First-principles data

At the r2SCAN with half a core hole level, an O atom (neighbours Zn at 2.02 Å (which has 4 O), In at 2.10 Å (5 O), In at 2.14 Å (4 O), In at 2.19 Å (6 O)) in amorphous ternary oxide containing indium and zinc in a mole ratio of 2 to 1 (defect-free, melt-quenched sample 6, broadened by 1 eV, energy scale aligned to the experimental peak of ZnO) (remark: such values missed their lab check; a learned potential made the glass) shows an oxygen K-edge XAS onset (0.25 Mb cross-section threshold) of 531.97 eV, an O K-edge absorption centroid position in the 528–548 eV window of 538.40 eV, a position of the 1st of 2 absorption peaks at the O K edge of 534.1 eV and a position of the 2nd of 2 oxygen K-edge absorption peaks of 538.4 eV. According to rev-vdW-DF2, MoCl4 on Si-terminated Mo3Si(110) with 3.7 preadsorbed N(CH3)2 per nm² (in-plane cell area 1.35 nm²) (remark: this method missed its lab check on clean surfaces; the layer rearranges into a higher form than its reference, and a lower one may exist; the search may have missed a lower arrangement of the layer) has an adsorption energy E_ads (negative = bound) of -2.77 eV. At the DD-PBE0 on HSE06 geometries level, technetium on the hafnium site in baddeleyite-type HfO2 (charge 0, spin 3/2, about C1 symmetry, nucleus: Tc with 6 O at 1.93 to 2.16 Å, part of the defect and with the most spin) (remark: transition-metal guests' couplings missed their lab check; the orbital term is left out, and may be large) shows an A_iso(⁹⁹Tc) of -347 MHz and a ⁹⁹Tc dipolar hyperfine constant b (A∥ = a + 2b) of 8.12 MHz. At the r2SCAN+rVV10//rev-vdW-DF2 level, the step HCOOH* + O* → HCOO* + OH* on Ru(10-15) with a preadsorbed O coverage of 8.9 nm⁻² (in-plane cell area 1.35 nm²) (remark: not checked against measurements; the layer rearranges into a higher form than its reference, and a lower one may exist; the search may have missed a lower arrangement of the layer) shows a reaction energy at infinite separation of the adsorbed species of -0.97 eV.